Simulation summary

| Crystal | Symmetry | Functional | Remark | Formation enthalpy [eV atom⁻¹] |
|---|---|---|---|---|
| Fe5Pt | Cmmm | rev-vdW-DF2 | doubtful: it includes the strain energy of another functional's geometry | -0.03 |
| Hg8S6TeSe | Pm | r2SCAN | - | -0.22 |
| Ga<sub>3</sub>LiAs<sub>2</sub>Te<sub>2</sub> | No. 115 | HSE06 | - | -0.58 |
| Ag<sub>2</sub>ZnGa<sub>2</sub> intermetallic | No. 164 | optB88-vdW | doubtful: it includes the strain energy of another functional's geometry | 0.05 |